Compound & Space group & Functional & Crystallographic density Dx [g/cc] & Signed distance to the hull of all other phases (positive above) [meV/atom] & Cohesive energy Ec [eV/atom] \\
\hline
PbBrCl & #189 & r²SCAN+rVV10 & 6.69 & 14 & 3.23 \\